Computed values

Crystal  Symmetry  Case  observed  Functional  Remark  Result
TaW₂  Fd-3m, #227  -  -  DFT-PBEsol  -  cell volume per atom 17.0 Å³ per atom
Mo₃Pt₅  Pbam, #55  -  -  DFT-PBEsol  -  lowest zone-centre optic mode frequency (negative when imaginary) 64.66 cm-1
C₈H₈BrNSe₂  P2₁, #4  -  -  rVV10  -  enthalpy of formation -0.03 eV atom⁻¹
ordered Cs₂SnCl₂I₀.₅Br₁.₅  Amm2, #38  -  -  DFT-PBEsol  -  enthalpy of formation -1.58 eV atom⁻¹
Cu₃TaS₃Te  R3m, #160  +2% strain along the [1-100] axis, no transverse cell relaxation  -  DFT-HSE06  doubtful: two programs disagree under PBEsol  maximum first-shell Te–neighbour separation r_max 2.669 Å
gallium sesquisulfide  Cm, #8  uniaxially strained by +0.8% along [001]  unstrained Ga2S3 (α): density 3.65 g/cm³  DFT-r2SCAN  -  unit-cell parameter b 3.674 Å; c-axis lattice parameter 9.047 Å; mass per unit volume 3.237 g/cc; avg. NN distance rNN 2.240 Å; smallest first-neighbour distance of gallium 2.185 Å; maximum first-shell Ga–neighbour separation r_max 2.376 Å
ordered Ga₀.₂₅Al₀.₇₅P  Pmm2, #25  +1.5% (100) biaxial strain, out-of-plane dimension fixed  -  DFT-PBEsol  without LO-TO splitting  top zone-centre optical mode 424 cm-1
CoRu₂  Cmcm, #63  -  -  DFT-r2SCAN  -  DOS near EF (about ±0.2 eV) 1.204 states/eV per atom; G_Hill 175.1 GPa; E_VRH 442.7 GPa; Voigt-Reuss-Hill Poisson ratio ν_VRH 0.264; speed of sound (longitudinal, polycrystalline) 6.859 km/s; polycrystalline transverse sound velocity 3.882 km/s
Ca₃HfTiO₇  I4mm, #107  -  -  SevenNet-l3i5 (machine-learned potential)  -  enthalpy of formation -3.12 eV atom⁻¹
ordered Ga₁.₅Al₀.₅NAs  Pm, #6  biaxially strained by +2% in the (001) plane  -  vdW-DF-cx  -  DOS near EF (about ±0.2 eV) 0.027 states/eV per atom
BaCa₂Sn  Cmcm, #63  biaxially strained by +0.8% in the (001) plane  -  DFT-HSE06  -  DOS near EF (about ±0.2 eV) 0.214 states/eV per atom; strain-induced change in total energy 0.676 meV atom⁻¹; mean in-plane stress (negative in compression) 0.324 GPa
Pb₃CdS₂Se₂  R3m, #160  biaxially strained by -2.25% in the (11-20) plane  -  vdW-DF-cx  -  computed smallest valence-to-conduction band gap at the same k-point 0.496 eV
Li2NiBr5  Cm  +0.8% biaxial strain in the (010) plane  -  DFT-PBEsol  -  net magnetic moment μ 0.00 μ_B/atom
TiPdSi  P63mc  -  -  DFT-HSE06  -  cell volume per atom 15.0 Å³ per atom
ZrHf₂Zn₃  P4/mmm, #123  keeping the ZrTi₂Zn₃ lattice  -  DFT-r2SCAN  -  DOS near EF (about ±0.2 eV) 0.184 states/eV per atom
CdHg4SeTe4  Imm2  -1% biaxial strain in the (001) plane  -  r2SCANh  -  strain-induced change in total energy 0.872 meV atom⁻¹; mean in-plane stress (negative in compression) -0.418 GPa